Calculated properties

Task: estimate the PBEsol+D3(BJ) result for ordered Cd₀.₇₅Zn₀.₂₅Se (space group Cm, monoclinic).
Answer: mean electron effective mass 0.07 m_e

Q: What does GGA-PBE give for the (100) surface of NiFe (space group P4/nmm) (7.5 Å film)?
A: The work function is 4.21 eV.

Task: estimate the r²SCAN result for a neutral N vacancy (site 2 of 3) in ZrHf₅N₆ (space group P6̄m2, hexagonal) (48-atom host supercell, chemical potentials taken from the elemental phases) (remark: doubtful: it includes the strain energy of another functional's geometry).
Answer: formation energy 3.96 eV

Task: estimate the GGA-PBEsol result for a (001)-oriented surface of cattierite (CoS₂) (8.1 Å thick film).
Answer: work function 4.89 eV

Q: What does PET-MAD-S 1.6 (machine-learned potential) give for AlIn2Ga3P6 (space group Cm)?
A: The formation energy is -0.34 eV/atom.

Task: estimate the SevenNet-0 (machine-learned potential) result for PbNiHf (space group F4̄3m, cubic).
Answer: volume 19.9 Å³/atom

Q: What does GGA-PBEsol give for the (010) SiGe₂N₄ surface (space group P2₁/m, monoclinic) (4.5 Å thick film)?
A: The mean distance to the nearest neighbour is 1.745 Å, the distance between the film's outermost nuclei is 3.762 Å and the shortest distance between two atoms is 1.630 Å.

Q: What does r2SCAN+D3(BJ) give for Zn₂PBr (space group P3m1, trigonal)?
A: The formation energy is -0.52 eV/atom.